| formula | space group | theory | formation energy from the elements [eV atom⁻¹] |
|---|---|---|---|
| Mn2C | P-31m | r2SCAN meta-GGA | -0.04 |
| Sc8InSe6S6 | C2/m | r2SCAN meta-GGA | -1.94 |
| Si3O6S | P2_1 | r2SCAN meta-GGA | -2.70 |
| fcc Pt | - | DFT-LDA | 0.00 |
| MgAl2MoTe2S4 | R3m | r²SCAN+rVV10 | -1.05 |
| Y2RuIr | Fm-3m | r2SCAN meta-GGA | -0.61 |
| HfRu3C | Pm-3m | r2SCAN meta-GGA | -0.40 |
| NaLi5BeTe4 | C2/c | optB86b-vdW | -0.85 |
| Ba15V32Sb2O83(SeO3)15 | Pm | r2SCAN meta-GGA | -2.30 |
| CaLaAsTe | P4/mmm | r²SCAN+rVV10 | -1.80 |
| Cs8HO3 | R-3m | r²SCAN+rVV10 | -0.96 |
| Sr2Mg2As2Se | R-3m | r2SCAN meta-GGA | -1.51 |
| Ta6Nb2PbSnB8 | Imm2 | r2SCAN meta-GGA | -0.70 |
| CdZn2O3 | Cmc21 | r²SCAN+rVV10 | -1.51 |
| Fe3CoAl4 | P4/mmm | r2SCAN meta-GGA | -0.30 |
| W3MoAl8 | C222 | r2SCAN meta-GGA | -0.10 |
| SbSe2 | C2/m | r²SCAN+rVV10 | -0.24 |
| Te2SO7 | Pmn2_1 | r²SCAN+D4 | -1.22 |
| AlSi4C4N | Pmn21 | r2SCAN meta-GGA | -0.54 |
| Zn16PdTi15O48 | R3 | r²SCANh | -2.58 |
| MgHfAs2 | P-3m1 | r2SCAN meta-GGA | -0.98 |
| MgBe3Se4 | Amm2 | r²SCAN+rVV10 | -0.98 |
| wolframite-type GaTaO4 | P2/c | r2SCAN meta-GGA | -2.68 |
| ScHfMo3C5 | Pmn21 | r2SCAN meta-GGA | -0.47 |